crystal  system  method  remark  quadrupole coupling C_Q of ¹⁷O [MHz]
amorphous In-Ga-Zn oxide (In:Ga:Zn = 1:3:2)  O atom (bonded to 1 In and 2 Ga; 2.44 Å from the defect) at an O vacancy holding one H (charge -1; as H on metal; the missing O was bonded to 1 In and 3 Ga; nearest metals Ga at 1.8 Å, Ga at 2.2 Å, In at 2.2 Å, Ga at 2.4 Å and Ga at 3.0 Å)  HSE06 on r2SCAN geometries  such values missed their lab check; a learned potential made the glass; metals trap two of the electrons, and in HSE06 such forms are almost never as stable as charge +1; includes a lasting rearrangement of the glass  5.67